With r2SCAN with semicore states, we obtain for a Zn atom (bonded to 4 O at 1.93 to 2.03 Å) in a-InGaZnO₄ at a low density of 5.24 g/cm³ (quenched sample no. 8, free of defects) (remark: such values missed their lab check; a learned potential made the glass) an electric quadrupole interaction constant C_Q(⁶⁷Zn) of 16.6 MHz.
With a mean-field microkinetic model on optB88-vdW//rev-vdW-DF2 (worse than guessing on published processes), we obtain for thermal ALD of CoSi2 on Si-terminated CoSi2(111) from Co(iPr-amd)2, then SiH3N(CH3)2 (doses: 10 Pa for 2 s then 100 Pa for 10 s, with 5 s purges, iPr-amd: N,N'-diisopropylacetamidinate) (remark: this model missed its lab check; growth from the precursor alone may be false; the precursor already loosens a ligand as it lands; the model has no sink for the precursor's carbon, so any that stays limits growth; saturation is unsure, as dense layers rebuild the surface; no growth of CoSi2, with solid C favoured; that may be false, as this functional puts deposition too far uphill; not yet steady) a net areal density of Co atoms added per cycle at 100 °C of 0.0056 atoms/nm² and a net areal density of Si atoms added per cycle at 100 °C of 0.011 atoms/nm².
With PBE0-D3(BJ)//ωB97X-D3(BJ), we obtain for gaseous nPrCOOH (name: butyric acid) a vertical ionization energy of 10.36 eV.
With HISS, we obtain for vacant O site near the boundary between non-crystalline SiO₂ and non-crystalline InGaZnO₄ (d = 4.3 Å from interface 2 into a-SiO₂, local coordination 2 × Si) (remark: one site in one model; one charge is only metastable; includes a wider rearrangement of the stack; not converged with the cell's size; the same calculation in HSE06 missed its lab check) an Et − Ev (+2/+1), a-InGaZnO₄ of 5.36 eV and an Et − Ev (+2/0), a-InGaZnO₄ of 3.56 eV.
With r2SCAN-D4//ωB97X-D3(BJ), we obtain for gaseous SnF4(SMe2) (name: (dimethyl sulfide)tetrafluorotin) (remark: not checked against measurements) a vertical ionization energy of 10.51 eV, an adiabatic ionization potential (cation consists of loosely bound fragments) of 9.19 eV, an E(neutral) − E(anion) with both at the neutral equilibrium geometry of 0.47 eV, an EA_ad of 1.81 eV and an anion vertical detachment energy of 2.97 eV.
With r2SCAN-D4//PBE0-D3(BJ), we obtain for the gas-phase reaction Si(NMe2)3(OiPr) → Si(NMe2)2(OiPr) + NMe2 (remark: not checked against measurements) a BDE_298 of 379.6 kJ/mol.
Calculations on the N-Na pair (N(O)–Naᵢ) in alpha-quartz SiO₂ (charge 0, atom: N with 2 Si at 1.63 Å and 1 Na at 2.32 Å, part of the defect) with r2SCAN ΔSCF (remark: such values missed their lab check) yield a N 1s core-level shift with respect to N_O in the -1 charge state of 1.30 eV, an initial-state N 1s binding-energy shift with respect to the N_O defect with charge -1 of 1.28 eV and a final-state contribution to the N 1s core-level shift relative to N on the O site in charge state -1 of 0.02 eV.
With ωB97M-V without VV10//ωB97X-D3(BJ), we obtain for gaseous Zn(SiH3) (name: (silyl)zinc) a permanent dipole moment (PDM) of 0.66 D.
Calculations on Au-site Pd at the energy barrier top for 1/6[11-2] shear on (111) in Au [Fm-3m, no. 225] with DFT-r2SCAN (remark: not checked against measurements) yield an E_seg at the site nearest the fault plane, negative for binding of 0.074 eV, a minimum segregation energy among sites near the fault, negative if attractive of 0.005 eV and a change in fault energy per 1% of sites, estimated for a dilute random solid solution of 3.0 mJ/m².
Calculations on gaseous TaI4 (name: tantalum tetraiodide) with ωB97M-V//ωB97X-D3(BJ) yield a Ta 5d component of the MO hosting the attached electron after geometry relaxation of the anion of 69 %, an I 5p component of the MO hosting the attached electron after geometry relaxation of the anion of 26 %, a contribution from outside the free atoms' occupied shells to the extra electron's orbital in the optimised anion of 5 % and a √⟨r²⟩ of the excess-electron orbital at the anion's equilibrium structure of 2.0 Å.
With HSE06 on r2SCAN geometries, we obtain for an H atom (of a hydroxyl; nearest O at 0.975 and 1.86 Å; its O has Zn at 2.05 Å (which has 5 O), In at 2.16 Å (6 O), In at 2.63 Å (6 O)) at interstitial H (charge +1; as a hydroxyl; nearest metals Zn at 2.4 Å, Ga at 2.5 Å, In at 2.6 Å, In at 2.9 Å and Ga at 3.0 Å) in a-In–Ga–Zn–O with cation ratio In:Ga:Zn = 3:2:1 (remark: such values missed their lab check, which had only other elements; a learned potential made the glass) a C_Q(²H) of 0.262 MHz and a ηQ of 0.05.
With DFT-HSE06, we obtain for Y substituting for Si in zircon-type ZrSiO₄ (remark: this charge state isn't settled) a r_min(Y–O), charge state q = +3 of 2.00 Å, a distance of the Y atom from the lattice site, charge +3 of 1.57 Å, a r_min(Y–O), charge state q = +2 of 2.04 Å, a distance of the Y atom from the lattice site, charge +2 of 1.35 Å, a r_min(Y–O), charge state q = -1 of 2.00 Å and a distance of the Y atom from the lattice site, charge -1 of 0.02 Å.
With DFT-r2SCAN, we obtain for interstitial Al in amorphous TaC (largest-void insertion with ionic relaxation, mean of the per-site values) (remark: a learned potential made the glass) an electrons lost by Al at the lowest-barrier hop's transition state (Bader analysis) of 1.88 e, a Bader volume of Al at the saddle point of the lowest-barrier hop of 6.7 Å^3, a magnetic moment of Al at the saddle point of the jump with the lowest migration barrier of 0.0 Bohr magnetons and a shortest interatomic distance to Al at the saddle point of the minimum-barrier jump of 1.99 Å.
Calculations on the reaction RuO4 → RuO4* (between the inhibitors) at a full inhibitor layer of aniline (bound by aniline → C6H6N* + ½ H2; 5.4 per nm²), less one molecule per cell, on clean Cu(111) surface (simulation cell cross-section 1.48 nm²) with optB88-vdW//r2SCAN+rVV10 (remark: not checked against measurements; the adsorbed precursor is ionized, so this holds only at about one per cell; the top may be a constrained point on the way into the layer) yield a surface reaction barrier starting from the adsorbed state of 1.09 eV.
Calculations on an O atom (bonded to 2 In and 2 Zn; 2.73 Å from the defect) at interstitial H (charge -1; as H on metal; nearest metals In at 1.9 Å, In at 1.9 Å, In at 3.1 Å, Zn at 3.1 Å and Zn at 3.2 Å) in amorphous InZnO_x (In/Zn = 1/2) with DFT-r2SCAN (remark: such values missed their lab check; a learned potential made the glass; usually not the lowest form at this charge; the sign means little, as η is near 1) yield a C_Q(¹⁷O) of -2.14 MHz and a ηQ of 0.92.
Calculations on a 2-atom Sb cluster on the bare GaN(10-10) surface (lowest-energy 2D structure, lying flat) with r2SCAN+rVV10 yield a minimum intra-cluster Sb-Sb bond length of 2.93 Å, a shortest distance to a surface N atom of 2.18 Å, a total Bader charge of the cluster of 0.56 e, a net spin magnetization of the cluster by Hirshfeld partitioning of 0.0 Bohr magnetons and an adhesion energy from a single-point free-cluster reference at the supported geometry (positive if bound) of 4.11 eV.
Calculations on the gas-phase dissociative electron attachment e⁻ + In(allyl)3 → In(allyl)2 + allyl⁻ with PBE0-D3(BJ)//ωB97X-D3(BJ) (remark: not checked against measurements) yield a thermochemical threshold Eth(0 K) of 1.33 eV.
Calculations on the reaction HfCpCl3 → C5H4Cl3Hf* + H* (by C-H scission; HfCpCl3 = trichloro(cyclopentadienyl)hafnium) on clean Mo(110) surface (simulation cell cross-section 1.12 nm²) with r2SCAN+rVV10 (remark: other bonds change too) yield a dTS(C–H) of the bond cleaved in the reaction of 1.50 Å and a lower bound on the saddle-point imaginary frequency of 1029 1/cm.
Calculations on a 4-atom Ru cluster on monolayer WS2 (lowest form found, unreacted with the surface) with rev-vdW-DF2 (remark: the same calculation in r2SCAN+rVV10 missed its lab check) yield an average adatom–adatom binding energy per atom of the cluster, isolated-adatom reference (positive = attractive) of 1.37 eV, a dissociation energy for loss of one atom as an isolated adatom of 2.35 eV, a ΔE per atom relative to bulk metal of 2.92 eV and an average energy per atom needed to remove all atoms of the cluster from the surface to vacuum as free atoms of 4.24 eV.
Calculations on CaRh2Si2 [I4/mmm] (r2SCAN structure) with r2SCAN with spin–orbit coupling yield a ρλ along the a axis at constant λ of 18.9 ×10⁻¹⁶ Ω m², a (ρ₀λ)_c, constant mean free path of 13.3 ×10⁻¹⁶ Ω m² and a ρ0λ from the directionally averaged conductivity in the constant-mean-free-path approximation of 16.6 ×10⁻¹⁶ Ω m².
Calculations on an O atom (neighbours In at 2.10 Å (which has 6 O), In at 2.11 Å (6 O), In at 2.17 Å (6 O), Zn at 2.34 Å (5 O)) in a-In–Ga–Zn–O with cation ratio In:Ga:Zn = 4:2:3 (undefected host, quenched structure no. 2, broadening width 1 eV, energies corrected to reproduce the experimental peak in ZnO) with LAK with a full core hole on r2SCAN geometries (remark: not checked against measurements; a learned potential made the glass) yield a σ_peak (O K-edge absorption, 1st of 2 peaks) of 0.93 Mb and a cross section at the 2nd of 2 maxima in the O K-edge NEXAFS of 0.87 Mb.
With HSE06 (relaxed in HSE06), we obtain for an O vacancy holding one H in amorphous In-Ga oxide (In:Ga = 1:1) (mean over sites) (remark: a learned potential made the glass; not checked against measurements) a vacancy-filling energy per H relative to H₂ gas, with charge 0 empty and +1 filled and the Fermi energy at the conduction-band minimum (negative if favorable) of -0.23 eV and a vacancy-filling energy per H relative to H₂ gas, with charge +2 empty and +1 filled and the Fermi energy at the conduction-band minimum (negative if favorable) of -0.34 eV.
Calculations on the gas-phase reaction SnMe(OMe)3 → Sn(OMe)3 + Me with PBE0-D3(BJ) yield an interatomic distance from tin to the carbon atom of the leaving ligand in the reactant of 2.107 Å, a summed Wiberg-Mayer bond order to the departing ligand of 0.90, a relaxed force constant of the bond that breaks of 235 N/m, a net Bader charge on the leaving group in the reactant of -0.28 e and a ΔE_elec for dissociation into unrelaxed fragments of 334 kJ/mol.
With rev-vdW-DF2, we obtain for CH₃ on Si/Ti-terminated Ti₅Si₃(0001) (remark: the program warned about an electronic state) a change in zero-point energy upon adsorption of 0.13 eV, a net atoms-in-molecules (AIM) charge of the adsorbate of -0.67 e, a work function change upon adsorption at one adsorbate per 1.44 nm² of -0.17 eV and a highest unscaled harmonic adsorbate frequency ω_max of 2712 1/cm.
With HISS + one-dimensional multiphonon theory with HSE06 coupling, we obtain for interstitial Pt in β-Si3N4 [P63/m] (net spin 1 μB at charge -1 and 0 μB at charge -2) (remark: one charge is never the lowest (negative U); such values missed their lab check badly, and real capture can be far faster) an electron capture cross-section σn at 300 K via direct multiphonon emission, defect charge q = -1 before capture of 4.6e-20 cm².
With optB88-vdW//rev-vdW-DF2, we obtain for AlI₄ adsorbed on θ-CuAl₂(001) with Al termination (remark: the same calculation in rev-vdW-DF2 missed its lab check; an adsorbate has partly split; some starts fell apart, so it may be short-lived) a formation energy (reference species: Al(s), HI(g), H₂(g)) of -6.97 eV.
With CCSD(T)//PBE0-D3(BJ), we obtain for the gas-phase reaction Ag(OEt) → AgH + MeCHO (remark: not checked against measurements) an enthalpy change of the reaction at 298 K of 23.2 kJ/mol.
Calculations on the gas-phase dissociative ionization e⁻ + SnF4(NMe3) → SnF3(NMe3)⁺ + F + 2 e⁻ with B2GP-PLYP-D3(BJ)//ωB97X-D3(BJ) (remark: not checked against measurements) yield a thermochemical threshold Eth(0 K) of 11.93 eV.
With RPBE, we obtain for Ir self-diffusion along the coincidence interface of Ir(111) with N-terminated wurtzite AlN(000-1) (matched at 4:3 surface cells, rotated by 30°, AlN strained by 1% and 1%) (remark: the same calculation in r2SCAN missed its lab check; an idealized interface) a Q = E_f + Em along [-101] (E_f = 0 if no defect must form) of 2.84 eV, a Q = E_f + Em along [1-21] (E_f = 0 if no defect must form) of 2.84 eV and an activation energy difference relative to bulk diffusion, along the easiest direction of -1.23 eV.
Calculations on the reaction Si3H8(g) + H* → Si2H5* + SiH4(g) (exchange with a surface group; the molecule's Si atom gives one of its own H atoms to the leaving group, and takes the surface's) at a surface Si atom at a step's edge on H-terminated Si(001)-(2×1) with nonrebonded SB steps (periodic surface cell, 4.73 nm²) with transition-state theory on r2SCAN+rVV10 (remark: not checked against measurements) yield a log10 of the reaction rate per free site in s⁻¹ from the gas at 1 Torr and 400 °C of -8.9, a log10 of the reaction rate per free site in s⁻¹ from the gas at 1 Torr and 600 °C of -6.5, a log10 of the reaction rate per free site in s⁻¹ from the gas at 1 Torr and 800 °C of -5.0, a log10 of the reaction rate per free site in s⁻¹ from the gas at 1 Torr and 1000 °C of -3.9, a log10 of the rate coefficient in s⁻¹ for crossing the barrier out of the adsorbed state at 400 °C of -0.1 and a log10 of the rate coefficient in s⁻¹ for crossing the barrier out of the adsorbed state at 600 °C of 2.8.
With PBE0-D3(BJ)/SMD//B3LYP-D4 with no outer waters, we obtain for the aqueous equilibrium [MoO3(OH)]⁻ + C2H4O3 ⇌ [MoO2(C2H2O3)(OH)(H2O)]⁻ (ligand, in any protonation state: glycolate) (remark: not checked against measurements, and ωB97M-V/SMD's mean absolute error on binding constants is 8.1 log units) a log K at 25 °C of 0.7.
With HSE06 band edges on the r2SCAN+rVV10 line-up, we obtain for (0001)-oriented wurtzite AlN between shorted (111)-oriented platinum electrodes (10 cation layers, fcc platinum pseudomorphic to the film, single ferroelectric domain, abrupt junctions) (remark: this method missed its lab check; an electrode reconstructed) an electron SBH at the interface on the tail side of the polarization vector of 3.57 eV, an electron Schottky barrier height with polarization pointing toward the interface of 3.61 eV, a depth of the valence-band maximum below the electrode Fermi level (P away from the interface) of 2.11 eV and a depth of the valence-band maximum below the electrode Fermi level (P toward the interface) of 2.07 eV.